First-principles data

Within a collision-limit estimate on ωB97M(2)//PBE0-D3(BJ) with Lindemann falloff, the gas-phase reaction CH3NCO → CH3 + NCO (remark: not checked against measurements) is found to have a log10 of the upper-bound rate coefficient in s⁻¹ (300 °C, 100 Pa N2 buffer gas) of -18.1. the gas-phase reaction CH2CHI → CH2CH + I was studied in a collision-limit estimate on ωB97M(2)//PBE0-D3(BJ) with Lindemann falloff (remark: not checked against measurements), where its log10 of the upper-bound rate coefficient in s⁻¹ (300 °C, 100 Pa N2 buffer gas) equals -10.6. Within a collision-limit estimate on PBE0-D3(BJ) with Lindemann falloff, the gas-phase reaction Al(iPr-amd)(CH3)2 → Al(iPr-amd)(CH3) + CH3 (iPr-amd: N,N'-diisopropylacetamidinate) (remark: not checked against measurements) is found to have a log10 of the upper-bound rate coefficient in s⁻¹ (300 °C, 100 Pa N2 buffer gas) of -13.4. Within a collision-limit estimate on ωB97M-V//PBE0-D3(BJ) with Lindemann falloff, the gas-phase reaction IrCp(CO)2 → Ir(CO)2 + Cp (remark: not checked against measurements; spin-orbit coupling is treated only roughly) is found to have a log10 of the upper-bound rate coefficient in s⁻¹ (300 °C, 100 Pa N2 buffer gas) of -15.7. Within a collision-limit estimate on ωB97M(2)//PBE0-D3(BJ) with Lindemann falloff, the gas-phase reaction SiH2(CH3)2 → SiH(CH3)2 + H (remark: not checked against measurements) is found to have a log10 of the upper-bound rate coefficient in s⁻¹ (300 °C, 100 Pa N2 buffer gas) of -18.7. the gas-phase reaction AlH3 → AlH2 + H was studied in a collision-limit estimate on CCSD(T)//PBE0-D3(BJ) with Lindemann falloff (remark: not checked against measurements), where its log10 of the upper-bound rate coefficient in s⁻¹ (300 °C, 100 Pa N2 buffer gas) equals -20.4. the gas-phase reaction cyclo[C(CH2CH3)CH2CH2CH2CH] → cyclo[C(CH2CH3)CH2CH2CHCH] + H was studied in a collision-limit estimate on CCSD(T)//PBE0-D3(BJ) with Lindemann falloff (remark: not checked against measurements), where its log10 of the upper-bound rate coefficient in s⁻¹ (300 °C, 100 Pa N2 buffer gas) equals -15.4. the gas-phase reaction Al(CH3CH(CH2)CH3)2(EtCp) → Al(cyclo[C(CH2)CHCHCHCH])(CH3CH(CH2)CH3)2 + CH3 was studied in a collision-limit estimate on ωB97M-V//PBE0-D3(BJ) with Lindemann falloff (remark: not checked against measurements), where its log10 of the upper-bound rate coefficient in s⁻¹ (300 °C, 100 Pa N2 buffer gas) equals -10.3. Within a collision-limit estimate on ωB97M(2)//PBE0-D3(BJ) with Lindemann falloff, the gas-phase reaction CHCCHCCCHCHO → CHCCHCCCH + HCO (remark: not checked against measurements) is found to have a log10 of the upper-bound rate coefficient in s⁻¹ (300 °C, 100 Pa N2 buffer gas) of -10.6. the gas-phase reaction Si2Cl6 → SiCl2SiCl3 + Cl was studied in a collision-limit estimate on r²SCAN-D4//PBE0-D3(BJ) with Lindemann falloff (remark: not checked against measurements), where its log10 of the upper-bound rate coefficient in s⁻¹ (300 °C, 100 Pa N2 buffer gas) equals -21.6. Within a collision-limit estimate on ωB97M-V//PBE0-D3(BJ) with Lindemann falloff, the gas-phase reaction cyclo[CH2CH2CH2CHCH] → cyclo[CH2CH2CHCHCH] + H (remark: not checked against measurements) is found to have a log10 of the upper-bound rate coefficient in s⁻¹ (300 °C, 100 Pa N2 buffer gas) of -15.1. the gas-phase reaction CH3CCN(CH3)CH3 → CH3CCNCH3 + CH3 was studied in a collision-limit estimate on CCSD(T)//PBE0-D3(BJ) with Lindemann falloff (remark: not checked against measurements), where its log10 of the upper-bound rate coefficient in s⁻¹ (300 °C, 100 Pa N2 buffer gas) equals -5.9. Within a collision-limit estimate on ωB97M-V//PBE0-D3(BJ) with Lindemann falloff, the gas-phase reaction P(CH3)3 → P(CH3)2 + CH3 (remark: not checked against measurements) is found to have a log10 of the upper-bound rate coefficient in s⁻¹ (300 °C, 100 Pa N2 buffer gas) of -9.5. the gas-phase reaction AlBr3 → AlBr2 + Br was studied in a collision-limit estimate on ωB97M(2)//PBE0-D3(BJ) with Lindemann falloff (remark: not checked against measurements), where its log10 of the upper-bound rate coefficient in s⁻¹ (300 °C, 100 Pa N2 buffer gas) equals -23.3. Within transition-state theory on r²SCAN-D4//PBE0-D3(BJ) with Lindemann falloff, the gas-phase reaction Al(EtCp)(CH3)2 → Al(CH3)3 + cyclo[C(CH2)CHCHCHCH] (remark: the same calculation in ωB97M-V missed its lab check on main-group rates; a bond opens before this saddle, over an unknown barrier) is found to have a log10 of the upper-bound rate coefficient in s⁻¹ (300 °C, 100 Pa N2 buffer gas) of -2.6. Within a collision-limit estimate on ωB97M-V//PBE0-D3(BJ) with Lindemann falloff, the gas-phase reaction CH3CH(CH3)CH3 → CH3CHCH3 + CH3 (remark: not checked against measurements) is found to have a log10 of the upper-bound rate coefficient in s⁻¹ (300 °C, 100 Pa N2 buffer gas) of -13.6.